Calculated properties

formula & symmetry & system & functional & remark & result \\
\hline
gas-phase dissociative ionization e⁻ + SeMePh → SeMe + Ph⁺ + 2 e⁻ & - & - & PBE0-D3(BJ)//ωB97X-D3(BJ) & not checked against measurements & thermodynamic threshold energy at 0 K 11.36 eV \\
Mo & Im-3m, #229 & ordered alloy with palladium at a site fraction x = 1/16 on the molybdenum sublattice, charge-neutral Mo$_{15}$Pd cell with Pm-3m symmetry, uniaxial tensile loading along [100], all other stress components relaxed to zero & r²SCAN & - & ε$_{trans}$ (⊥ load, ⊥ [010]) at ε$_{axial}$ = +1% -0.3 %; ε$_{trans}$ (⊥ load, ⊥ [010]) at ε$_{axial}$ = +2.5% -0.7 %; ε$_{trans}$ (⊥ load, ⊥ [010]) at ε$_{axial}$ = +5% -1.4 %; ε$_{trans}$ (⊥ load, ⊥ [010]) at ε$_{axial}$ = +7.5% -2.1 %; ε$_{trans}$ (⊥ load, ⊥ [010]) at ε$_{axial}$ = +10% -2.9 %; ε$_{trans}$ (⊥ load, ⊥ [010]) at ε$_{axial}$ = +11.2% -3.3 % \\
Ta2N & P-31m & Sc migration by the vacancy mechanism, on Ta's site, paired with a vacancy of Ta & RPBE on r²SCAN geometries & not checked against measurements; activation energies built on it missed their lab check & in-plane migration barrier, (001) plane 3.54 eV; upper limit on the migration energy for diffusion in all three dimensions 4.22 eV; energy of the highest solute–vacancy exchange transition state above the lowest-energy solute–vacancy pair 2.57 eV \\
Ti3SiC2 & P63/mmc & Os migration by the interstitial mechanism & r²SCAN & - & Bader charge on Os at the saddle point -2.17 e; Os magnetic moment at the saddle point 0 μ_B; relaxation volume at the saddle point 15.5 Å³; closest Os-Si contact in the saddle-point configuration 2.30 Å; closest Os-Ti contact in the saddle-point configuration 2.57 Å \\
MgO & Fm-3m & Ge on Mg's site, net spin 1 μB at charge +1 and 0 μB at charge 0 & DD-r²SCAN & one charge is never the lowest (negative U) & ΔQ (+1/0) 1.92 amu^½ Å; peak atomic displacement for the +1/0 charge-state pair 0.21 Å \\
I-modified (100) Si (2×1 reconstruction, starting termination of one H per dimer atom, 5.1 I-for-H substitutions per nm²) & - & recoil ejection of SiI from the surface, kick along the outward normal to the group SiI as a whole, which has 3 Si-Si bonds to the surface and whose Si lies 2.35 Å below the highest atom, 1.18 nm² cell at 0 K, one trajectory after a recoil of 28.13 eV, the departing fragment being the kicked atoms with any ligands that hung on them, less any that have broken away & r²SCAN molecular dynamics & - & retarding force on the leaving fragment at 8.91 fs 3.22 eV/Å; retarding force on the leaving fragment at 18.1 fs 4.44 eV/Å; retarding force on the leaving fragment at 27.41 fs 3.26 eV/Å; retarding force on the leaving fragment at 36.87 fs 2.01 eV/Å; retarding force on the leaving fragment at 46.49 fs 1.63 eV/Å; retarding force on the leaving fragment at 56.3 fs 1.57 eV/Å \\
AlN & - & Al-site Pt, charge 0, spin 3/2, about C3v symmetry, nucleus: N with 3 Al at 1.87 Å and 1 Pt at 2.10 Å, 2.1 Å from the atom with the most spin & DD-PBE0 on HSE06 geometries & - & a$_{iso}$(¹⁴N) 6.92 MHz; ¹⁴N dipolar HFCC A$_{dip}$ (A∥ = A$_{iso}$ + 2A_dip) 2.89 MHz; C$_Q$(¹⁴N) 2.50 MHz; Voronoi spin population of the atom 0.263 electrons \\
amorphous In-Ga-Zn oxide (In:Ga:Zn = 1:4:1) & - & O atom (bonded to 2 Ga and 1 Zn at 1.82 to 1.98 Å) (the higher in coupling of 2 such), defect-free, quenched sample 3 & LAK on r²SCAN geometries & such values missed their lab check; a learned potential made the glass & electric quadrupole coupling constant C_Q of the O-17 nucleus 5.09 MHz \\
ferroelectric Pca2_1 Hf$_{0.5}$Zr$_{0.5}$O$_2$(001) film sandwiched between Ti-terminated TiN(111) electrodes under short-circuit conditions & - & 8 cation planes thick, ordered alloy, rock-salt TiN strained to fit the film, abrupt single-domain model, polarization counted from cubic fluorite, polarized from bottom to top, with one added H atom between cation planes 4 and 5 from the bottom, one per 79 Å², neutral cell, planes counted from the interface that the polarization points away from & r²SCAN+rVV10 & not checked against measurements; the film became distorted at an interface & layer-resolved out-of-plane cation–anion polar shift (cation layer 2) 0.22 Å; layer-resolved out-of-plane cation–anion polar shift (cation layer 3) 0.23 Å; layer-resolved out-of-plane cation–anion polar shift (cation layer 4) 0.25 Å; layer-resolved out-of-plane cation–anion polar shift (cation layer 5) 0.31 Å; layer-resolved out-of-plane cation–anion polar shift (cation layer 6) 0.30 Å; layer-resolved out-of-plane cation–anion polar shift (cation layer 7) 0.20 Å \\
HI(ads) → H(ads) + I(ads) on Ru(0001) at 11.8 nm⁻² O precoverage & - & lateral cell area: 1.02 nm² & harmonic transition-state theory on RPBE//rev-vdW-DF2 & the saddle is mainly another motion than the bond's breaking & log10(k$_{rev}$/s⁻¹) at 300 °C, per site at unit coverages 6.9 \\
O vacancy plus Cl close to the interface between amorphous HfO$_2$ and a WS$_2$ monolayer & - & 1.1 Å from interface 1 on the amorphous HfO$_2$ side & HSE06+D3(BJ) & one site in one model; the defect moves or rebonds away from this site; a lower structure may be missing; not checked against measurements & passivation energy relative to molecular Cl$_2$, E$_F$ at mid-gap of single-layer WS$_2$, negative when exothermic -1.41 eV; passivation reaction energy (negative if exothermic) from HCl, releasing 1/2 H2 (Fermi level at mid-gap of monolayer WS2) -0.44 eV \\
rhombohedral TiBaO$_3$ & - & Ti-site W & HSE & - & zero-phonon line (ZPL) for hole capture at q = +1 3.31 eV; structural relaxation energy after a defect of charge +1 captures a hole 1.11 eV; average vibrational quantum for hole capture by a center of charge +1 80 meV; lower bound to the Huang-Rhys S factor for hole capture at a centre in charge state +1 13.9; classical nonradiative hole-trapping barrier (defect charge +1 before capture) 1.09 eV; vertical emission energy for radiative hole capture by the +1 state 2.20 eV \\
diffusion of subsurface F toward the Ti(0001) surface & - & fluorine at 1.9 atoms/nm², resurfacing from the most favorable site at most 2.15 Å deep to the most favorable surface site & rev-vdW-DF2 & not checked against measurements; magnetic, but relaxed without spin & overall energy barrier without zero-point correction 0.19 eV; ΔE$_{ZPE}$ (transition state minus initial state) -0.02 eV; pre-exponential factor at 300 °C 6.7e+12 s⁻¹ \\
clean GaAs(110) slab & - & surface As atom (bonded to 3 Ga, and to Al of the adsorbate; 0.2 Å below the adsorbate-free surface's top heavy atom) beside intact adsorbed AlMe3, coverage 0.74 × 10¹⁴ cm⁻² & r²SCAN+rVV10 & - & minimum As–Ga bond length 2.43 Å; As-Ga bond length (max) 2.51 Å; As(surface)-Al(adsorbate) bond distance 2.53 Å \\
Sb(tBu)Cl$_2$ + e⁻ → SbCl$_2$ + (CH3)3C⁻ (gas phase) & - & - & PBE0-D3(BJ)//ωB97X-D3(BJ) & not checked against measurements & thermodynamic threshold energy at 0 K 2.38 eV \\
antipolar orthorhombic (Pbca) Hf$_{0.5}$Zr$_{0.5}$O$_2$ co-doped with 6.25 cat.% Sr and 12.5 cat.% Nb & - & fully relaxed Hf$_{13}$Zr$_{13}$Nb$_4$Sr$_2$O$_{64}$ supercell, one special quasi-random structure & HSE06 on r²SCAN+rVV10 geometries & not checked against measurements & energy referenced to the polar Pca21 structure -6.1 meV per formula unit \\
the reaction MoOCl4* → MoCl4* + O* on Si-terminated tetragonal MoSi2(112) precovered with 5.6 I per nm² & - & 1.24 nm² cell & optB88-vdW//rev-vdW-DF2 & the same calculation in rev-vdW-DF2 missed its lab check on clean surfaces' barriers; the barrier may be too high, as the path starts above the reactants' lowest state; the surface itself rearranges; the layer rearranges into a higher form than its reference, and a lower one may exist; the search may have missed a lower arrangement of the layer; it binds differently on the clean surface; the clean surface's value is doubtful & ΔE$_{TS}$ relative to the clean surface (gas-phase reference for both) 2.90 eV \\
adsorbate-free Ta(110) & - & surface Ta atom (bonded to 10 Ta, and to Cl and Hf of the adsorbate; level with the adsorbate-free surface's top heavy atom; one of 2 alike) beside the adsorbed product of the step HfCl4 → HfCl3* + Cl*, coverage 0.81 × 10¹⁴ cm⁻² & r²SCAN+rVV10 & the product may have lower forms & smallest bond length d(Ta–Ta) 2.75 Å; longest Ta-Ta bond distance 3.40 Å; Ta(surface)-Cl(adsorbate) bond distance 2.69 Å; Ta(surface)-Hf(adsorbate) bond distance 2.88 Å \\
GaInSSe$_2$ in a single α-In$_2$Se$_3$-type layer with bottom-up stacking Se, Ga, S, In, Se & - & polar form with its fourfold metal at the bottom, uniform polarization reversal at fixed lattice, starting from fourfold metal below and sixfold above, s = path length over all atoms & r²SCAN+rVV10 & not checked against measurements & middle anion height relative to the mean metal height, up positive, at s = 0.32 Å 0.28 Å; middle anion height relative to the mean metal height, up positive, at s = 0.64 Å 0.25 Å; middle anion height relative to the mean metal height, up positive, at s = 0.97 Å 0.21 Å; middle anion height relative to the mean metal height, up positive, at s = 1.29 Å 0.16 Å; middle anion height relative to the mean metal height, up positive, at s = 1.62 Å 0.09 Å; middle anion height relative to the mean metal height, up positive, at s = 1.95 Å 0.00 Å \\
amorphous SiO_x (x = 1.75) in a supercell of composition Si$_{40}$O$_{70}$ & - & one N2 molecule & rev-vdW-DF2 on r²SCAN+rVV10 geometries & not checked against measurements; the glass is a bond-switching model & median permeation barrier over 5 cells (highest point on the lowest-barrier path through the glass, relative to the free gas) 1.07 eV; activation energy for diffusion, from the most stable site to the top of the easiest path through the glass (median of 5 cells) 1.39 eV \\
GaN & - & Ga-site Ca, charge 0, spin 1/2, about Cs symmetry, nucleus: Ga with 4 N at 1.93 to 1.95 Å, 3.38 Å from the atom with the most spin & DD-PBE0 on HSE06 geometries & the isotropic part lacks core polarization & isotropic hyperfine parameter a(⁶⁹Ga) -12.4 MHz; b(⁶⁹Ga) (axial hf term, A∥ = a + 2b) 0.52 MHz \\
ScI$_3$* dissociation to ScI$_2$* and I* on the Al/Sc-terminated Al$_3$Sc(111) surface at a preadsorbed CH$_3$CH(CH$_2$)CH$_3$ coverage of 3.4 nm⁻² & - & lateral cell area: 1.16 nm² & harmonic transition-state theory on r²SCAN+rVV10//rev-vdW-DF2 & the same calculation in rev-vdW-DF2 missed its lab check on clean surfaces' barriers; the layer rearranges into a higher form than its reference, and a lower one may exist; the barrier may be too high, as the path starts above the reactants' lowest state; the saddle has no imaginary mode on a rigid slab; may be too fast, as any rise to the separated fragments isn't counted & log10 k$_{fwd}$ (s⁻¹) at 200 °C 7.3; log10 k$_{fwd}$ (s⁻¹) at 300 °C 8.2; log10 k$_{fwd}$ (s⁻¹) at 400 °C 8.8 \\
amorphous phase of In-Ga-Zn-O with 1:1:4 cation stoichiometry & - & Zn atom (bonded to 4 O at 1.94 to 2.08 Å), defect-free, melt-quenched sample 5 & LAK on r²SCAN geometries & such values missed their lab check; a learned potential made the glass & C_Q (e²qQ/h) of ⁶⁷Zn 36.7 MHz \\
4H-SiC & P63mc & Mg on Si's site next to Sc on Si's site, 4H polytype, charge +1, spin 2, on the hexagonal site of Si and the quasi-cubic site of Si, about Cs symmetry, nucleus: C with 3 Si at 1.85 to 1.87 Å and 1 Mg at 2.12 Å, 5.84 Å from the atom with the most spin, mean of 2 alike & PBEsol on HSE06 geometries & the ground state is unsure; not a gapped ground state in this method & isotropic ¹³C hyperfine coupling constant 6.22 MHz; dipolar ¹³C hyperfine coupling constant T (A∥ = a$_{iso}$ + 2T) 8.30 MHz; Voronoi spin population of the atom 0.379 electrons \\